First-principles data

Compound & Space group & System & Method & Remark & Mean electron effective mass [m_e] \\
\hline
Sr4Se3Te & I4/mmm & - & TASK & doubtful & 0.39 \\
AlYCO & P63mc & - & BEEF-vdW & - & 0.50 \\
Be2Ge2PSb3 & C2 & - & r2SCAN & doubtful: the gap is so narrow that the bands may be inverted & 0.28 \\
MgAgInSe2S & Cm & - & N12 & - & 0.12 \\
InSiS3 & P-31m & - & LDA & - & 0.21 \\
Zn2Cd3Te5 & I-4m2 & - & r2SCAN & - & 0.10 \\
MnZrSrBaO6 & F-43m & - & PBEsol & not the ground state; doubtful & 0.69 \\
Bi2Ni2ZrMg & I-42d & - & r2SCAN & doubtful: the gap is so narrow that the bands may be inverted & 0.48 \\
CdI2-type SiS2 & P-3m1 & sheet, 2 layers & r²SCAN+rVV10 & - & 0.28 \\
Cd3Al2GaAs3Se3 & Cm & - & PBEsol+D3 & - & 0.06 \\
Sn2O3 & C2/m & sheet, 1 layer & LDA & - & 0.78 \\
BiInSb2Se6 & Cm & sheet, 1 layer & LDA & - & 0.15 \\
AgYSSe & R-3m & - & HISS & - & 0.33 \\
YZnPS & R-3m & - & LDA & doubtful & 0.17 \\
CdI2-type HfS2 & - & 2D form, thickness of 3 layers & LDA & - & 0.44 \\
CuScSeS & Cm & - & LDA & doubtful & 0.70 \\
Mn2GeBr6 & C2/m & 2D form, 1 monolayer & HSE06 & doubtful: the result may have an error that comes from the set-up or the analysis & 0.57 \\
Cd2I3Br & Pm & - & r²SCAN+D3(BJ) & doubtful & 0.52 \\
HfZn2SiO6 & R3 & - & AK13 & - & 0.44 \\
InCuSeS & Cc & - & r2SCAN & doubtful: the gap is so narrow that the bands may be inverted & 0.06 \\
CsHgBrI2 & P21/m & - & r²SCAN+SOC & - & 0.54 \\
KRbCl2F12 & R-3 & - & mBEEF & doubtful & 3.74 \\
BaSrSO & I-4m2 & - & PBEsol+D3 & - & 0.43 \\
ZnKRbSi & Amm2 & - & PBEsol & - & 0.70 \\